Computed values

Task: estimate the r2SCAN result for Rh4IrPt7 (space group P-3m1, trigonal).
Answer: number of electrons in occupied 4d states per Rh atom 8.2, centre of gravity of the occupied Rh 4d states with respect to the Fermi energy -2.81 eV, number of electrons in occupied 5d states per Ir atom 7.8, centre of gravity of the occupied Ir 5d states with respect to the Fermi energy -3.56 eV, number of electrons in occupied 5d states per Pt atom 8.9 and centre of gravity of the occupied Pt 5d states with respect to the Fermi energy -3.77 eV

Task: estimate the r²SCAN+rVV10 result for MgSe2 (space group C2/m, monoclinic).
Answer: number of electrons in occupied 4p states per Se atom 4.7 and VBM-referenced center of mass of the occupied Se 4p partial DOS -3.05 eV